Calculated properties

With r²SCAN, we obtain for the (111) surface of intermetallic ScGa (Cmcm) a work function of 4.08 eV.
Calculations on the (100) surface of In₃Se₂S₂ (C2/m) with r²SCAN+rVV10 yield a work function of 5.44 eV.
Calculations on the (001) surface of Ho2Mo2C3 (C2/m) with r²SCAN yield a work function of 4.25 eV.
With r²SCAN, we obtain for the (001) surface of intermetallic Pd₄Au₃ (C2/m) a work function of 5.20 eV.
Calculations on the (110) surface of ScHf₂Sb (scandium hafnium antimonide) (I-4) with r²SCAN yield a work function of 3.21 eV.
Calculations on the (221) surface of intermetallic HfZn₂Ga (P4/mmm) with r²SCAN+rVV10 yield a work function of 4.23 eV.
Calculations on the (100) surface of half-Heusler MgCuBi with GGA-PBEsol yield a work function of 4.09 eV.
Calculations on the (10-11) surface of Re₂C (rhenium carbide) (P6₃/mmc) with r²SCAN yield a work function of 5.07 eV.
Calculations on the (001) surface of Hf₂CuGe₂ (hafnium copper germanide) (C2/m) with r²SCAN yield a work function of 4.78 eV.
With r²SCAN, we obtain for the (211) surface of SrPd₄Si₂ (strontium palladium silicide) (P4₂/mnm) a work function of 3.50 eV.
Calculations on the (102) surface of NbCoB₂ (niobium cobalt boride) (Pnma) with r²SCAN yield a work function of 3.71 eV.
With r²SCAN, we obtain for the (101) surface of Ba6PtAg (C2) a work function of 2.27 eV.
With r²SCAN, we obtain for the (101) surface of tetragonal NiZn (spin-unpolarized) a work function of 4.85 eV.
Calculations on the (001) surface of ordered Hf₀.₈Zr₀.₂N (I4/m) with GGA-PBEsol yield a work function of 2.34 eV.
With r²SCAN, we obtain for the (103) surface of Lu₃Sb₂Se (Immm) a work function of 3.27 eV.
Calculations on the (001) surface of MgMnGe (magnesium manganese germanide) (P4/nmm) with r²SCAN yield a work function of 3.46 eV.